Computed values

rhombohedral CrGeO₂ (R3̄m) was studied in DFT-r2SCAN, where its K0 equals 148 GPa. GeI2Br (C2/m) was studied in r2SCAN+rVV10, where its K0 equals 9 GPa. orthorhombic LiCuMnCl₄ (Imma) was studied in r2SCAN+U+rVV10, where its K0 equals 47 GPa. Within DFT-r2SCAN, orthorhombic HfRh₂Sn₂ (Pmmn) is found to have a K0 of 142 GPa. monoclinic Cs₂Cd₂Te₂S (C2/m) was studied in r2SCAN+rVV10, where its K0 equals 21 GPa. monoclinic ordered GaSe₀.₇₅S₀.₂₅ (Cm) was studied in r2SCAN+rVV10, where its K0 equals 33 GPa. Within r2SCAN+rVV10, La5C2I9 (P-1) is found to have a K0 of 22 GPa. Within DFT-r2SCAN, rhombohedral Sm₂Fe₄Co₁₃ (R3m) is found to have a K0 of 144 GPa.